Q: What does r²SCAN+U+rVV10 give for Tl2VI4Br2 in C2/m?
A: The magnetic polarization J is 0.038 T.

Task: estimate the DFT-r2SCAN result for Tutton salt K2Cu(SO4)2·6H2O.
Answer: magnetic polarization J 0.036 T

Q: What does DFT-r2SCAN give for Gd5Pb3 in P6_3/mcm?
A: The magnetic polarization J is 1.81 T and the spin polarisation P(EF) is 80 %.

Task: estimate the DFT-r2SCAN result for Y5CoRh4 in P4/mmm.
Answer: magnetic polarization J 0.036 T and spin polarisation P(EF) 21 %

Q: What does r²SCAN+rVV10 give for PbUS3 in Pnma?
A: The magnetic polarization J is 0.17 T and the spin polarisation P(EF) is 100 %.

Task: estimate the r²SCAN+U result for Mn7O12 in Im-3.
Answer: magnetic polarization J 1.53 T and spin polarisation P(EF) 100 %

Task: estimate the DFT-r2SCAN result for K5Np2F12 in C2/m.
Answer: magnetic polarization J 0.23 T and spin polarisation P(EF) 100 %

Q: What does r²SCAN+U give for Cs2RbUF8 in I-4m2?
A: The magnetic polarization J is 0.046 T.